First-principles data

| Formula | System | Functional | Remark | Bond length O-Hf [Å] | Bond length O-Hf (to the adsorbate) [Å] | Hydrogen-bond length from H to its acceptor (accepted from O) [Å] |
|---|---|---|---|---|---|---|
| surface-hydroxylated m-HfO2(-111) (2.3 OH_t and 2.3 OH_br per nm²) | surface O atom (bonded to Hf, and to Hf of the adsorbate; accepting an H bond from O; level with the adsorbate-free surface's top heavy atom) beside the adsorbed product of the step O-H* + HfCp(NMe2)3 → O-Hf(C5H5)(NMe2)2* + HNMe2, coverage 0.76 per nm² | r²SCAN+rVV10 | the product may have lower forms | 2.01 | 1.94 | 1.85 |